r2SCAN+rVV10 run on Bi6CdS8I4 in P-1 finished: mean Bader basin volume (Bi) = 24.1 Å³, mean Bader basin volume (Cd) = 17.4 Å³, mean Bader basin volume (S) = 29.0 Å³, mean Bader basin volume (I) = 46.4 Å³
r2SCAN+rVV10 run on TeSe2 in P2, no. 3 finished: electron density of states mass = 0.30 m_e, effective density of conduction states at 300 K = 4e+18 per cm³, distance to the next conduction band = 0.93 eV, hole mass = 0.43 m_e, hole density of states mass = 1.1 m_e, effective density of valence states at 300 K = 3e+19 per cm³
r2SCAN+rVV10 run on Bi2K8Te in Immm, no. 71 finished: calculated least direct gap = 0.68 eV, calculated band gap with spin-orbit coupling = 0.32 eV
HSE06 run on Au2SrGeS4 in I222, no. 23 finished: calculated band gap = 1.5 eV
r2SCAN run on AlInLa3 in Cmcm, no. 63 finished: electrons per atom (filled shells, La 5d) = 2.2, band centre from the Fermi level (filled shells, La 5d) = -1.47 eV, electrons per atom (filled shells, La 4f) = 0.1, band centre from the Fermi level (filled shells, La 4f) = -0.82 eV, electrons per atom (filled shells, In 5s) = 1.2, band centre from the Fermi level (filled shells, In 5s) = -5.45 eV
r2SCAN run on Sn4RhMg in I4/mcm, no. 140 finished: interband ε2 (3 eV) = 21, interband ε2 (5 eV) = 7.8
r2SCAN run on TiRhZn2 in Pmmn finished: elastic constant (C11) = 293 GPa, elastic constant (C12) = 124 GPa, elastic constant (C13) = 84.3 GPa, elastic constant (C22) = 208 GPa, elastic constant (C23) = 124 GPa, elastic constant (C33) = 229 GPa
r2SCAN run on NiPt2Ag in R3m finished: states at Fermi level with spin-orbit coupling = 0.71 per eV per atom
r2SCAN run on HgCaP2O7 in P-1, no. 2 finished: formation energy = -2.4 eV/atom
r2SCAN run on SnPd4Sc5 in P4/mmm, no. 123 finished: nearest neighbours (Sc–Pd) = 2.83 Å, nearest neighbours (Sc–Sn) = 3.14 Å
r2SCAN+rVV10 run on C19H14Cl2O2 in P-1, no. 2 finished: formation energy = 0.0 eV/atom
HSE06 run on Zn3Sr2As2O2 in I4/mmm, no. 139 finished: calculated band gap = 1.5 eV